First-principles data

aqueous cleavage of the Si-N bond of Si(OSi(OH)3)(OH)2-NHSiH3 (a cluster model of nitride with silica on it) by OH⁻ with N(CH3)4⁺, 1 M pre-complexed etchant, +3 explicit H2O, associative route by ωB97M-V/SMD//B3LYP-D4 (remark: this method missed its lab check) => Eel(reactant complex) − Eel(separated reactants) -120.3 kJ mol⁻¹, electronic energy of TS1 (Si–O bond formation and H transfer) relative to the separated reactants -77.9 kJ mol⁻¹, electronic energy of the first intermediate (adduct) relative to the separated reactants -103.8 kJ mol⁻¹, electronic energy of TS2 (H transfer) relative to the separated reactants -67.8 kJ mol⁻¹, ΔE_elec of INT2 (adduct) vs. separated reactants -102.2 kJ mol⁻¹, electronic energy of TS3 (Si-N bond cleavage) relative to the separated reactants -94.7 kJ mol⁻¹
the aqueous cleavage of the Si-As bond of SiF3-AsH2 (a cluster model of arsenic-doped silicon) by water, 3 further explicit waters, in pure water, associative path by ωB97M-V/SMD//B3LYP-D4 (remark: this method missed its lab check) => Eel(reactant complex) − Eel(separated reactants) -18.5 kJ mol⁻¹, Eel(TS1, Si-O formation) − Eel(separated reactants) -19.7 kJ mol⁻¹, electronic energy of the first intermediate (adduct) relative to the separated reactants -28.9 kJ mol⁻¹, electronic energy of TS2 (H transfer) relative to the separated reactants -23.2 kJ mol⁻¹, ΔE_elec of INT2 (adduct) vs. separated reactants -36.7 kJ mol⁻¹, electronic energy of the third TS with respect to the isolated reactants, Si-As bond cleavage coupled with transfer of 2 H 16.6 kJ mol⁻¹
acid hydrolysis of the W–O bond in the WO3 cluster model WO2(OH)-OWO2OH by aqueous H3O⁺, with 2 extra water molecules treated explicitly, 1 mol L⁻¹ etchant, via hydrolysis by ωB97M-V/SMD//B3LYP-D4 (remark: this method missed its lab check; includes the metal's uptake of water; the metal may hold too few waters; forms with a further bridge, which can be much lower, were left out) => Eel(reactant complex) − Eel(separated reactants) -85.3 kJ mol⁻¹, electronic activation energy ΔE‡ for breaking the W–O bond, referenced to infinitely separated reactants -51.0 kJ mol⁻¹, electronic energy of the post-reactive complex measured from the reactants at infinite separation -50.2 kJ mol⁻¹
HF-mediated cleavage, with H3PO4, of the Si–O bond in the SiO_xN_y cluster Si(NH2)(OH)2–OSiH3 in aqueous solution, 1 M pre-complexed etchant, +3 explicit H2O, associative route by ωB97M-V/SMD//B3LYP-D4 (remark: this method missed its lab check) => Eel(reactant complex) − Eel(separated reactants) -67.3 kJ mol⁻¹, Eel(TS1, Si-F formation) − Eel(separated reactants) -57.4 kJ mol⁻¹, ΔEel(separated reactants → intermediate adduct) -113.7 kJ mol⁻¹, second-transition-state electronic energy ΔE measured from the isolated reactants (Si–O bond scission accompanied by 2 H transfers) -59.0 kJ mol⁻¹, electronic energy of the post-reactive complex measured from the reactants at infinite separation -65.9 kJ mol⁻¹
water-induced Sc–O bond scission in aqueous Sc(OH)F(H2O)-OSc(OH)2(H2O) (a molecular model of Sc2O3), hydrolysis in pure water, 3 additional explicit water molecules by ωB97M-V/SMD//B3LYP-D4 (remark: this method missed its lab check; includes the metal's uptake of water; the metal may hold too few waters; forms with a further bridge, which can be much lower, were left out) => Eel(reactant complex) − Eel(separated reactants) -145.1 kJ mol⁻¹, electronic activation energy ΔE‡ for breaking the Sc–O bond, referenced to infinitely separated reactants -104.0 kJ mol⁻¹
the aqueous cleavage of the Si-C bond of Si(OH)3-CH3 (a cluster model of a low-k organosilicate) by acid hydrolysis with H3O⁺, 6 further explicit waters, etchant at 1 mol/L, dissociative path by ωB97M-V/SMD//B3LYP-D4 (remark: this method missed its lab check; probably too high, as the hydronium must stay beside the bond) => Eel(reactant complex) − Eel(separated reactants) -48.8 kJ mol⁻¹, electronic energy of the first transition state relative to the separated reactants (Si-C breaks and H transfer) 116.8 kJ/mol, electronic energy of the first intermediate relative to the separated reactants (with the bond broken and nothing in its place) 93.9 kJ/mol, electronic energy of TS2 (H transfer) relative to the separated reactants 98.1 kJ mol⁻¹, electronic energy of the second intermediate relative to the separated reactants (with the bond broken and nothing in its place) 83.2 kJ/mol, electronic energy of the post-reactive complex measured from the reactants at infinite separation -122.1 kJ mol⁻¹
aqueous cleavage of the Si-O bond of SiF-O at a corner of the prism Si6O9, on the edge between its two triangles, whose other corners bear H (a cluster model of SiO2) by OH⁻, microsolvated by 3 extra waters, 1 mol/L etchant, associative route by ωB97M-V/SMD//B3LYP-D4 (remark: this method missed its lab check) => Eel(reactant complex) − Eel(separated reactants) -23.6 kJ mol⁻¹, electronic energy of TS1 (Si–O bond formation and H transfer) relative to the separated reactants -19.9 kJ mol⁻¹, ΔEel(separated reactants → intermediate adduct) -129.3 kJ mol⁻¹, Eel(TS2, Si–O cleavage) − Eel(separated reactants) -79.5 kJ mol⁻¹, electronic energy of the post-reactive complex measured from the reactants at infinite separation -116.1 kJ mol⁻¹
aqueous cleavage of the Si-O bond of Si-OH at a corner of the cube Si8O12, whose other corners bear H (a cluster model of SiO2) by water (helped by H3PO4), microsolvated by 3 extra waters, 1 mol/L etchant, associative route by ωB97M-V/SMD//B3LYP-D4 (remark: this method missed its lab check) => Eel(reactant complex) − Eel(separated reactants) -51.2 kJ mol⁻¹, TS1 electronic energy relative to infinitely separated reactants (Si-O bond forming, 2 H transfers) 20.4 kJ mol⁻¹, Eel(TS2, Si–O cleavage) − Eel(separated reactants) 0.1 kJ mol⁻¹, electronic energy of the post-reactive complex measured from the reactants at infinite separation -42.2 kJ mol⁻¹
H3PO4-assisted hydrolysis of the Si–H bond in Si(OH)3-H in aqueous solution, microsolvated by 3 extra waters, 1 mol/L etchant, associative route by ωB97M-V/SMD//B3LYP-D4 (remark: this method missed its lab check) => Eel(reactant complex) − Eel(separated reactants) -40.1 kJ mol⁻¹, Eel(TS1, Si-O formation) − Eel(separated reactants) -0.8 kJ mol⁻¹, ΔEel(separated reactants → intermediate adduct) -8.0 kJ mol⁻¹, electronic energy of the second transition state relative to the separated reactants (Si-H breaks and 4 H transfers) 56.2 kJ/mol, electronic energy of the post-reactive complex measured from the reactants at infinite separation -97.6 kJ mol⁻¹
H3PO4-promoted aqueous hydrolysis of the Si–H bond in a Si(SiH3)(OH)2-H cluster representing silicon, microsolvated by 3 extra waters, 1 mol/L etchant, associative route by ωB97M-V/SMD//B3LYP-D4 (remark: this method missed its lab check) => Eel(reactant complex) − Eel(separated reactants) -50.2 kJ mol⁻¹, electronic energy of TS1 (Si–O bond formation and H transfer) relative to the separated reactants 24.0 kJ mol⁻¹, ΔEel(separated reactants → intermediate adduct) 22.1 kJ mol⁻¹, E_elec of the Si–H cleavage/H-transfer transition state TS2 relative to the sum of the isolated reactant energies 51.8 kJ mol⁻¹, electronic energy of the post-reactive complex measured from the reactants at infinite separation -100.8 kJ mol⁻¹
Si-Si scission by F⁻(aq) (Si model cluster: Si(SiH3)(OH)2-SiH3), microsolvated by 6 extra waters, 1 mol/L etchant, associative route by ωB97M-V/SMD//B3LYP-D4 (remark: this method missed its lab check) => Eel(reactant complex) − Eel(separated reactants) -61.8 kJ mol⁻¹, Eel(TS1, Si-F formation) − Eel(separated reactants) -36.9 kJ mol⁻¹, electronic energy of the first intermediate (adduct) relative to the separated reactants -52.6 kJ mol⁻¹, Eel(TS2, Si–Si breaking) − Eel(separated reactants) -25.3 kJ mol⁻¹, electronic energy of IM2 (bond cleaved, new group attached to the centre) with respect to the isolated reactants -35.9 kJ mol⁻¹, electronic energy of the third transition state (hydrogen transfer) with respect to the separated reactants -28.2 kJ mol⁻¹
the aqueous cleavage of the Si-N bond of Si(OH)3-NHSiH3 (a cluster model of silicon nitride) by water, 4 further explicit waters, in pure water, associative path by ωB97M-V/SMD//B3LYP-D4 (remark: this method missed its lab check) => Eel(reactant complex) − Eel(separated reactants) -51.8 kJ mol⁻¹, Eel(TS1, Si-O formation) − Eel(separated reactants) 10.3 kJ mol⁻¹, electronic energy of the first intermediate (adduct) relative to the separated reactants 3.5 kJ mol⁻¹, electronic energy of TS2 (H transfer) relative to the separated reactants 22.3 kJ mol⁻¹, ΔE_elec of INT2 (adduct) vs. separated reactants 18.6 kJ mol⁻¹, ΔE‡ of TS3 for 2 H transfers, measured from the separated reactants 23.2 kJ mol⁻¹
the aqueous cleavage of the Si-O bond of Si(OH)3-OGe(OH)3 (a cluster model of SiGe's oxide) by H2PO4⁻, 3 further explicit waters, etchant at 1 mol/L, associative path by ωB97M-V/SMD//B3LYP-D4 (remark: this method missed its lab check) => Eel(reactant complex) − Eel(separated reactants) -80.3 kJ mol⁻¹, Eel(TS1, Si-O formation) − Eel(separated reactants) -54.6 kJ mol⁻¹, ΔEel(separated reactants → intermediate adduct) -65.8 kJ mol⁻¹, second-transition-state electronic energy ΔE measured from the isolated reactants (Si–O bond scission accompanied by 2 H transfers) -21.7 kJ mol⁻¹, electronic energy of the post-reactive complex measured from the reactants at infinite separation -69.3 kJ mol⁻¹
aqueous F⁻-assisted H2O2 oxidation of the Si-Si bond of SiH2F-SiH3, a cluster model for silicon, microsolvated by 3 additional waters, 1 M etchant with its components preassociated, oxidation via a stepwise route by ωB97M-V/SMD//B3LYP-D4 (remark: this method missed its lab check) => Eel(reactant complex) − Eel(separated reactants) -32.4 kJ mol⁻¹, ΔEel(separated reactants → intermediate adduct) -34.0 kJ mol⁻¹, electronic energy of the second transition state relative to the separated reactants (Si-O forms, Si-Si breaks, O-O breaks and 2 H transfers) 13.1 kJ/mol, electronic energy of the post-reactive complex measured from the reactants at infinite separation -605.8 kJ mol⁻¹
HF2⁻-induced cleavage of the Si-C bond of Si(OH)3-CH2F in water (cluster model of an as-deposited or plasma-treated low-k film), microsolvated by 3 extra waters, 1 mol/L etchant, associative route by ωB97M-V/SMD//B3LYP-D4 (remark: this method missed its lab check) => Eel(reactant complex) − Eel(separated reactants) -59.2 kJ mol⁻¹, electronic energy of TS1 (Si–F bond formation and H transfer) relative to the separated reactants -27.9 kJ mol⁻¹, ΔEel(separated reactants → intermediate adduct) -45.1 kJ mol⁻¹, E_elec(TS2, Si–C breaking and H transfer) − E_elec(separated reactants) 72.6 kJ mol⁻¹, electronic energy of the post-reactive complex measured from the reactants at infinite separation -179.5 kJ mol⁻¹
the aqueous cleavage of the Si-O bond of Si(OH)3-OSiH3 (a cluster model of SiO2) by H3PO4, 2 further explicit waters, etchant at 1 mol/L, associative path by ωB97M-V/SMD//B3LYP-D4 (remark: this method missed its lab check) => Eel(reactant complex) − Eel(separated reactants) -42.1 kJ mol⁻¹, electronic energy of the first intermediate (adduct) relative to the separated reactants -20.4 kJ mol⁻¹, electronic energy of TS2 (H transfer) relative to the separated reactants -0.2 kJ mol⁻¹, electronic energy of TS3 (Si-O bond cleavage) relative to the separated reactants -2.1 kJ mol⁻¹, electronic energy of the post-reactive complex measured from the reactants at infinite separation -40.1 kJ mol⁻¹
the aqueous cleavage of the Si-N bond of Si(NHSiH3)(OH)2-NHSiH3 (a cluster model of silicon nitride) by HO2⁻ (keeping its O-O bond), 3 further explicit waters, etchant at 1 mol/L, associative path by ωB97M-V/SMD//B3LYP-D4 (remark: this method missed its lab check) => Eel(reactant complex) − Eel(separated reactants) -74.4 kJ mol⁻¹, Eel(TS1, Si-O formation) − Eel(separated reactants) -40.1 kJ mol⁻¹, electronic energy of the first intermediate (adduct) relative to the separated reactants -70.9 kJ mol⁻¹, electronic energy of TS2 (H transfer) relative to the separated reactants -18.9 kJ mol⁻¹, ΔE_elec of INT2 (adduct) vs. separated reactants -47.3 kJ mol⁻¹, electronic energy of TS3 (Si-N bond cleavage) relative to the separated reactants -40.9 kJ mol⁻¹
Si–Si bond cleavage in the silicon cluster model SiH3-SiH3 by HF in water, microsolvated by 2 extra waters, 1 mol/L etchant, associative route by ωB97M-V/SMD//B3LYP-D4 (remark: this method missed its lab check) => Eel(reactant complex) − Eel(separated reactants) -11.4 kJ mol⁻¹, TS1 electronic energy relative to infinitely separated reactants (Si-F bond forming, 2 H transfers) 63.4 kJ mol⁻¹, ΔEel(separated reactants → intermediate adduct) 63.3 kJ mol⁻¹, ΔE(TS2) relative to separated reactants, Si-Si bond cleavage with H transfer 71.5 kJ mol⁻¹, electronic energy of the post-reactive complex measured from the reactants at infinite separation -107.0 kJ mol⁻¹
Si–H bond-breaking reaction of the model silicon cluster SiH(SiH3)(OH)-H with water in the aqueous phase, model with 3 extra explicit waters, reacting associatively in pure water by ωB97M-V/SMD//B3LYP-D4 (remark: this method missed its lab check) => Eel(reactant complex) − Eel(separated reactants) -28.5 kJ mol⁻¹, TS1 electronic energy relative to infinitely separated reactants (Si-O bond forming, 2 H transfers) 48.8 kJ mol⁻¹, ΔEel(separated reactants → intermediate adduct) 42.8 kJ mol⁻¹, E_elec of the Si–H cleavage/H-transfer transition state TS2 relative to the sum of the isolated reactant energies 61.5 kJ mol⁻¹, electronic energy of the post-reactive complex measured from the reactants at infinite separation -87.9 kJ mol⁻¹
aqueous cleavage of the Si-C bond of Si(OH)2-CH2 in the ring Si(OH)2CH2(SiH2CH2)2 (a cluster model of SiC or SiCO) by HF, microsolvated by 3 extra waters, 1 mol/L etchant, associative route by ωB97M-V/SMD//B3LYP-D4 (remark: this method missed its lab check) => Eel(reactant complex) − Eel(separated reactants) -32.3 kJ mol⁻¹, TS1 electronic energy relative to infinitely separated reactants (Si-F bond forming, 2 H transfers) 29.9 kJ mol⁻¹, ΔEel(separated reactants → intermediate adduct) 14.8 kJ mol⁻¹, second-transition-state electronic energy ΔE measured from the isolated reactants (Si–C bond scission accompanied by 2 H transfers) 116.0 kJ mol⁻¹, electronic energy of the post-reactive complex measured from the reactants at infinite separation -137.3 kJ mol⁻¹
HCl attack on a Ti(OH)F2-OTi(OH)3 cluster representing TiO2 with Ti–O bond rupture in aqueous medium, 3 more waters included explicitly, 1 mol dm⁻³ etchant with its components already associated, metal first takes up the new ligand by ωB97M-V/SMD//B3LYP-D4 (remark: this method missed its lab check; includes the metal's uptake of water; the metal may hold too few waters; forms with a further bridge, which can be much lower, were left out) => Eel(reactant complex) − Eel(separated reactants) -109.0 kJ mol⁻¹, electronic energy ΔE of the intact-bond intermediate with a new non-aqua ligand on the metal, measured from the isolated reactants -100.6 kJ mol⁻¹, Eel(TS2, Ti–O cleavage) − Eel(separated reactants) -70.2 kJ mol⁻¹, electronic energy of the post-reactive complex measured from the reactants at infinite separation -95.3 kJ mol⁻¹
silicon–oxygen bond rupture by F⁻ in water for the SiF3–OSn(OH)3 cluster representing tin silicate, microsolvated by 3 extra waters, 1 mol/L etchant, associative route by ωB97M-V/SMD//B3LYP-D4 (remark: this method missed its lab check; includes the metal's uptake of water; the metal may hold too few waters; forms with a further bridge, which can be much lower, were left out) => Eel(reactant complex) − Eel(separated reactants) -126.4 kJ mol⁻¹, Eel(TS1, Si-F formation) − Eel(separated reactants) -127.7 kJ mol⁻¹, electronic energy of the first intermediate (adduct) relative to the separated reactants -154.9 kJ mol⁻¹, electronic energy ΔE of the second TS (transfer of 2 H) measured from the separated reactants -115.5 kJ mol⁻¹, ΔE_elec of INT2 (adduct) vs. separated reactants -144.5 kJ mol⁻¹, electronic energy of the third transition state (formation of the Si–O bond) with respect to the isolated reactants -127.2 kJ mol⁻¹
aqueous oxidation of the SiH-Si back bond at a corner site of an H-capped Si10 cluster modelling silicon (111), by ClO⁻, with 3 extra water molecules treated explicitly, 1 mol L⁻¹ etchant, oxidation via a multistep mechanism by ωB97M-V/SMD//B3LYP-D4 (remark: this method missed its lab check) => Eel(reactant complex) − Eel(separated reactants) -28.6 kJ mol⁻¹, Eel(TS1, Si-O formation) − Eel(separated reactants) -24.1 kJ mol⁻¹, E(Int) − E(separated reactants), bond intact -28.5 kJ mol⁻¹, electronic energy of the second transition state relative to the separated reactants (Si-O forms, Si-Si breaks and O-Cl breaks) -3.5 kJ/mol, electronic energy of the post-reactive complex measured from the reactants at infinite separation -486.3 kJ mol⁻¹
water-induced Al–N bond scission in aqueous AlCl2(H2O)-NHAl(OH)2(H2O) (a molecular model of AlN), hydrolysis in pure water, 3 additional explicit water molecules by ωB97M-V/SMD//B3LYP-D4 (remark: this method missed its lab check; includes the metal's uptake of water; the metal may hold too few waters; forms with a further bridge, which can be much lower, were left out) => Eel(reactant complex) − Eel(separated reactants) -92.2 kJ mol⁻¹, electronic energy of the transition state relative to the separated reactants (Al-N breaks and H transfer) -21.3 kJ/mol, electronic energy of the post-reactive complex measured from the reactants at infinite separation -131.3 kJ mol⁻¹
aqueous cleavage of the Si-O bond of Si-OH at a bridgehead of the cage Si(OSiH2O)3SiH (a cluster model of SiO2) by water, model with 3 extra explicit waters, reacting associatively in pure water by ωB97M-V/SMD//B3LYP-D4 (remark: this method missed its lab check) => Eel(reactant complex) − Eel(separated reactants) -35.3 kJ mol⁻¹, Eel(TS1, Si-O formation) − Eel(separated reactants) -7.6 kJ mol⁻¹, electronic energy of the first intermediate (adduct) relative to the separated reactants -12.1 kJ mol⁻¹, electronic energy ΔE of the second TS (transfer of 2 H) measured from the separated reactants 20.1 kJ mol⁻¹, ΔE_elec of INT2 (adduct) vs. separated reactants 15.4 kJ mol⁻¹, ΔE‡ of TS3 for 2 H transfers, measured from the separated reactants 20.3 kJ mol⁻¹
water-induced Sc–O bond scission in aqueous Sc(OH)2(H2O)-OSc(OH)2(H2O) (a molecular model of Sc2O3), hydrolysis in pure water, 3 additional explicit water molecules by ωB97M-V/SMD//B3LYP-D4 (remark: this method missed its lab check; includes the metal's uptake of water; the metal may hold too few waters; forms with a further bridge, which can be much lower, were left out) => Eel(reactant complex) − Eel(separated reactants) -136.1 kJ mol⁻¹, electronic activation energy ΔE‡ for breaking the Sc–O bond, referenced to infinitely separated reactants -100.9 kJ mol⁻¹, electronic energy of the post-reactive complex measured from the reactants at infinite separation -101.4 kJ mol⁻¹
the aqueous cleavage of the Ga-P bond of Ga(OH)2(H2O)-PH2 (a cluster model of GaP) by H3PO4, 6 further explicit waters, etchant at 1 mol/L, a path on which the metal first binds the new group by ωB97M-V/SMD//B3LYP-D4 (remark: this method missed its lab check; includes the metal's uptake of water; the metal may hold too few waters) => Eel(reactant complex) − Eel(separated reactants) -93.9 kJ mol⁻¹, Eel(TS1, Ga-O formation) − Eel(separated reactants) -76.2 kJ mol⁻¹, electronic energy of the first intermediate (bond intact, new non-water ligand on the metal) relative to the separated reactants -118.5 kJ mol⁻¹, electronic energy of TS2 (H transfer) relative to the separated reactants -42.9 kJ mol⁻¹, ΔEel of INT2 vs. separated reactants (scissile bond intact, new non-aqua ligand on the metal) -102.9 kJ mol⁻¹, electronic energy of TS3 (Ga-P bond cleavage) relative to the separated reactants -101.4 kJ mol⁻¹
acid hydrolysis of the Ge–O bond in the SiGe cluster model Ge(SiH3)3-OH by aqueous H3O⁺, microsolvated by 3 extra waters, 1 mol/L etchant, associative route by ωB97M-V/SMD//B3LYP-D4 (remark: this method missed its lab check) => Eel(reactant complex) − Eel(separated reactants) -44.5 kJ mol⁻¹, electronic energy of TS1 (Ge–O bond formation and H transfer) relative to the separated reactants -22.6 kJ mol⁻¹, E_elec(TS2, Ge–O breaking and H transfer) − E_elec(separated reactants) -27.4 kJ mol⁻¹, electronic energy of the post-reactive complex measured from the reactants at infinite separation -45.8 kJ mol⁻¹
the aqueous cleavage of the Si-Ge bond of Si(OH)3-GeH3 (a cluster model of SiGe) by HF with H3O⁺, 3 further explicit waters, etchant at 1 mol/L, its parts already together, associative path by ωB97M-V/SMD//B3LYP-D4 (remark: this method missed its lab check) => Eel(reactant complex) − Eel(separated reactants) -42.5 kJ mol⁻¹, TS1 electronic energy relative to infinitely separated reactants (Si-F bond forming, 2 H transfers) -4.0 kJ mol⁻¹, electronic energy of the first intermediate (adduct) relative to the separated reactants -28.6 kJ mol⁻¹, Eel(TS2, Si–Ge cleavage) − Eel(separated reactants) 4.7 kJ mol⁻¹, electronic energy of IM2 (bond cleaved, new group attached to the centre) with respect to the isolated reactants -10.6 kJ mol⁻¹, ΔE‡ of TS3 for 2 H transfers, measured from the separated reactants -4.2 kJ mol⁻¹
the aqueous oxidation of the Si-Ge bond of SiH(OH)2-GeH3 (a cluster model of SiGe) by H2O2 with F⁻, 3 further explicit waters, etchant at 1 mol/L, its parts already together, multistep oxidation by ωB97M-V/SMD//B3LYP-D4 (remark: this method missed its lab check) => Eel(reactant complex) − Eel(separated reactants) -50.0 kJ mol⁻¹, Eel(TS1, Si-F formation) − Eel(separated reactants) -25.7 kJ mol⁻¹, electronic energy of the first intermediate (adduct) relative to the separated reactants -42.7 kJ mol⁻¹, Eel(TS2, Si–Ge cleavage) − Eel(separated reactants) -30.7 kJ mol⁻¹, electronic energy of IM2 (bond cleaved, new group attached to the centre) with respect to the isolated reactants -59.3 kJ mol⁻¹, electronic energy of the third transition state relative to the separated reactants (Ge-O forms, O-O breaks and 2 H transfers) -3.0 kJ/mol
attack of aqueous F⁻, accompanied by NH4⁺, on SiO2 (modeled by the Si(OSiH3)(OH)2-OH cluster) with rupture of the Si–O bond, 1 M pre-complexed etchant, +3 explicit H2O, associative route by ωB97M-V/SMD//B3LYP-D4 (remark: this method missed its lab check) => Eel(reactant complex) − Eel(separated reactants) -61.1 kJ mol⁻¹, Eel(TS1, Si-F formation) − Eel(separated reactants) -31.8 kJ mol⁻¹, electronic energy of the first intermediate (adduct) relative to the separated reactants -57.8 kJ mol⁻¹, electronic energy ΔE of the second TS (transfer of 2 H) measured from the separated reactants -5.7 kJ mol⁻¹, ΔE_elec of INT2 (adduct) vs. separated reactants -20.8 kJ mol⁻¹, Eel(TS3, Si–O breaking and H transfer) − Eel(separated reactants) -11.4 kJ mol⁻¹
aqueous Si(OH)3-Ge(GeH3)3 + OH⁻ reaction (Si–Ge cleavage, SiGe cluster model), microsolvated by 3 extra waters, 1 mol/L etchant, associative route by ωB97M-V/SMD//B3LYP-D4 (remark: this method missed its lab check) => Eel(reactant complex) − Eel(separated reactants) -101.8 kJ mol⁻¹, Eel(TS1, Si-O formation) − Eel(separated reactants) -44.6 kJ mol⁻¹, electronic energy of the first intermediate (adduct) relative to the separated reactants -86.4 kJ mol⁻¹, Eel(TS2, Si–Ge cleavage) − Eel(separated reactants) -89.2 kJ mol⁻¹, electronic energy of IM2 (bond cleaved, new group attached to the centre) with respect to the isolated reactants -145.6 kJ mol⁻¹, electronic energy of the third transition state (hydrogen transfer) with respect to the separated reactants -99.4 kJ mol⁻¹